First-principles data

GGA-PBE gives rhombohedral C5Ta4V (R-3m, no. 166) a formation enthalpy of -0.6 eV per atom. GGA-PBE predicts that tetragonal GeSc2Se2Te2 (I-4m2, no. 119) has a formation enthalpy of -1.0 eV per atom.